Calculated properties

With PET-OMat-S (machine-learned potential), we obtain for Ba3Cr2S6 in I4/mmm a volume of 25.6 Å³ per atom.
With DFT (r2SCAN), we obtain for SnCd3SSe3 in R3m (pressurized to 0.5 GPa) a volume of 23.1 Å³ per atom.
Calculations on Nb2O2IBr3 in P1 (uniaxially strained by +3% along [010]) with r2SCAN+D3(BJ) yield a volume of 24.3 Å³ per atom.
Calculations on Sr2SeTe in P4/mmm with RPA@r2SCAN yield an E_form of -2.15 eV/atom.